First-principles data

compound  symmetry  case  functional  remark  smallest-magnitude principal value of the ¹⁷O hyperfine tensor [MHz]  oxygen-17 hyperfine interaction tensor eigenvalue with the middle absolute value [MHz]  ¹⁷O A-tensor eigenvalue of largest magnitude [MHz]  core-polarisation term of the isotropic ¹⁷O HFCC [MHz]
ordered Hf0.5Zr0.5O2  Pc  fluorine–strontium defect pair (F_O–Sr_Hf), polar orthorhombic phase, Hf and Zr in alternate (001) planes, charge 0, spin 1/2, on the O site with 2 Hf and 1 Zr at a mean 2.11 Å, about C1 symmetry, nucleus: O with 2 Hf at 2.05 to 2.13 Å and 1 Zr at 2.17 Å, 2.71 Å from the atom with the most spin  HSE06  this charge is never the stable one; the defect's images may have set the spin's place  0.10  0.26  -15.3  4.26
monoclinic HfO2  P2_1/c  magnesium–zirconium defect pair (Mg_Hf–Zr_Hf), charge -1, spin 1/2, about C1 symmetry, nucleus: O with 3 Hf at 2.04 to 2.18 Å, 2.71 Å from the atom with the most spin  HSE06  this charge is never the stable one  -2.14  -2.52  -26.8  6.72
alpha-Al2O3  R-3c  La on Al's site next to La on Al's site, charge +1, spin 1/2, about C1 symmetry, nucleus: O with 2 Al at 1.88 to 1.94 Å and 2 La at 2.20 to 2.41 Å, 2.16 Å from the atom with the most spin  HSE06  -  -1.85  -2.50  -200  55.5
argutite (GeO2)  -  silicon–vacancy defect pair (Si_Ge–V_Ge), charge -2, spin 1, about C1 symmetry, nucleus: O with 3 Ge at 1.88 to 1.93 Å, 2.48 Å from the atom with the most spin  HSE06  -  -1.04  -1.36  -20.0  5.02